According to r²SCAN+rVV10, the (301) surface of Sn2Sb (I41/amd) has a surface energy of 0.6 J/m². According to r2SCAN, a (101)-oriented surface of orthorhombic NiMoB2 (Pnma) (no spin) has a surface energy of 2.9 J/m². According to r²SCAN+rVV10, a (01-13)-oriented surface of trigonal Cd2LaKTe2S2 (P-3m1) has a surface energy of 0.5 J/m². At the r2SCAN level, the (101) surface of HfZrRuPtSb2 (Pmm2) (remark: may be polar) shows a surface energy of 1.7 J/m². At the r²SCAN+rVV10 level, the (10-11) surface of ZrPt3 (R-3m) shows a surface energy of 2.5 J/m². According to r2SCAN, the (211) surface of Sr4Re6O19 (I23) has a surface energy of 1.1 J/m². At the r2SCAN level, a (100)-oriented surface of tetragonal Bi2Pd2TiSr (I-42d) shows a surface energy of 0.7 J/m². At the r2SCAN level, the (210) surface of Zn5Ga12O2N14 (Pm) shows a surface energy of 1.6 J/m². According to r2SCAN, a (210)-oriented surface of tetragonal PdBa2 (P4_2/mnm) has a surface energy of 0.5 J/m². According to r2SCAN, a (001)-oriented surface of tetragonal ordered CsSn0.5Ge0.5 (I-4c2) has a surface energy of 0.2 J/m². According to r²SCAN+rVV10, a (010)-oriented surface of orthorhombic Al5Sb3Te3 (Pmm2) has a surface energy of 0.7 J/m². At the r2SCAN level, a (201)-oriented surface of N-melilite (Y2Si3O3N4) shows a surface energy of 1.8 J/m².